formula  theory  remark  Ta-N distance in the transition state (breaking bond) [Å]  magnitude of the transition state's imaginary frequency (rigid slab) [cm-1]  net Bader charge on the adsorbate in the transition state [e]  zero-point correction to the forward barrier [eV]
reaction Ta(N(CH3)2)3(NH2)* → Ta(N(CH3)2)3* + NH2* on N-terminated ε-TaN(10-11)  rev-vdW-DF2  a much lower path may exist  2.66  11  0.14  -0.13